First-principles data

Within GFN1-xTB (tight binding), W₂Mo₂S₃Se₅ [Pm] is found to have an electron effective mass m* of 0.85 mₑ.
intermetallic TiNbAl₂ [Amm2] was studied in SevenNet-l3i5 (machine-learned potential), where its volume equals 17 Å³ per atom.
Within PET-OMat-S (machine-learned potential), InGa₄N₂Sb₃ [R3m] is found to have a volume of 23 Å³ per atom.
Within r2SCAN, AlTaO₄ (aluminum tantalum oxide) [P2/c] (remark: doubtful: it includes the strain energy of another functional's geometry) is found to have a total energy with respect to the P-4m2 structure of -215.2 meV per atom.